Hf4Se5S (space group C2/m) by r2SCAN -> computed band gap 0.00 eV
Ca3Mn2SbO9 (space group P-1) by HSE06 -> computed band gap 0.59 eV